First-principles data

Task: estimate the HSE06 ΔSCF on r2SCAN geometries result for an O atom (of a hydroxyl; neighbours Zn at 2.05 Å (which has 4 O), In at 2.37 Å (5 O), In at 2.41 Å (6 O); H at 0.970 Å; 0.97 Å from the defect) at interstitial H (charge -1; as a hydroxyl; nearest metals Zn at 2.4 Å, Zn at 2.5 Å, In at 2.6 Å, In at 2.6 Å and In at 3.1 Å) in amorphous In-Ga-Zn oxide (In:Ga:Zn = 5:1:6) (remark: a learned potential made the glass; it may ionize in a larger cell; metals trap two of the electrons, and in HSE06 such forms are almost never as stable as charge +1; includes a lasting rearrangement of the glass; without the cell's charged background, about 0.2 eV higher per unit of positive charge).
Answer: O 1s core-level binding energy shift relative to the O average in the defect-free film 1.13 eV

Q: What does DD-PBE0 on HSE06 geometries give for Nᵢ in HfZrO₄ (HZO) (Pc) (polar orthorhombic phase, Hf and Zr in alternate (001) planes, charge +2, spin 1/2, about C1 symmetry, nucleus: Zr with 6 O at 2.06 to 2.25 Å and 1 N at 2.16 Å, 2.16 Å from the atom with the most spin) (remark: the isotropic part is numerically unsure by about 3 MHz; the isotropic part lacks core polarization)?
A: The isotropic hyperfine parameter a for zirconium-91 is 5.08 MHz.

Task: estimate the r2SCAN+rVV10 result for a free-standing (110) slab of cubic (Fm-3m) ZrO₂ with 8 cation layers (H₂O adsorbed on both faces, 3 per 36 Å² on each) (remark: not checked against measurements; the film left that phase as it relaxed, and what it became depends on the search; some molecules are loosely bound and turn easily; sensitive to the arrangement of H; the k-mesh can miss a band edge).
Answer: E_vac − E_VBM averaged over both surfaces 7.29 eV, electron affinity averaged over both surfaces 2.49 eV and theoretical bandgap (counting any surface states) 4.79 eV

Q: What does ωB97M-V/SMD//B3LYP-D4 give for the third transition state in the aqueous cleavage of the Si-N bond of Si(OSiH3)(NH2)2-NHSiH3 (a cluster model of silicon oxynitride) by water (helped by H3PO4) (3 further explicit waters, etchant at 1 mol/L, associative path; at this point: Si-O forms)?
A: The bond order (Wiberg) of the Si–N linkage to the departing fragment is 0.74, the IAO atomic charge at the Si centre is 1.78 e, the partial charge on the leaving nitrogen from intrinsic atomic orbital analysis is -1.18 e and the WBI(Si–O, forming) is 0.11.

Q: What does rev-vdW-DF2 give for the elementary step AlCl₂* → AlCl* + Cl* at the Al/Co-terminated (110) surface of CoAl (remark: this method missed its lab check)?
A: The barrier height from the adsorbed reactant to the transition state is 0.19 eV.

Task: estimate the DFT-r2SCAN result for an O atom (bonded to 2 In and 1 Ga; 2.63 Å from the defect) at interstitial H (charge -1; as a hydroxyl; nearest metals Zn at 2.4 Å, Zn at 2.5 Å, Zn at 2.6 Å, In at 3.3 Å and Ga at 3.4 Å) in amorphous InGaZnO4 of low density (5.53 g/cm³) (remark: not checked against measurements; a learned potential made the glass; it may ionize in a larger cell; metals trap two of the electrons, and in HSE06 such forms are almost never as stable as charge +1; includes a lasting rearrangement of the glass; without the cell's charged background, about 0.2 eV higher per unit of positive charge; with the core hole its sign may differ).
Answer: initial-state O 1s core-level binding energy shift relative to the O average in the defect-free film 0.36 eV and ΔEB(O 1s, initial state) with respect to the same site in the defect-free cell -0.44 eV

Task: estimate the rev-vdW-DF2 result for a 6-atom Ru cluster on bare rutile TiO2(110) (lowest form found, unreacted with the surface) (remark: the same calculation in r2SCAN+rVV10 missed its lab check; depends on the slab's thickness).
Answer: binding energy per atom relative to isolated adatoms (positive = bound) 2.25 eV, E_(N−1) + E1 − EN (adsorbed clusters and isolated adatom) 3.51 eV, per-atom energy with the bulk metal as zero 2.15 eV, Eb/n relative to isolated gas-phase atoms (positive = bound) 5.01 eV, ΔE of fission into supported clusters of size 4 and 2 3.79 eV and ΔE of fission into supported clusters of size 3 and 3 4.80 eV

Q: What does RPBE//rev-vdW-DF2 give for an Al(CH₃)Cl adsorbate on γ-phase TiAl(110) with Al termination (remark: the same calculation in rev-vdW-DF2 missed its lab check)?
A: The formation energy ΔEf with respect to solid aluminum and gaseous CH₄, HCl and H₂ is -1.19 eV.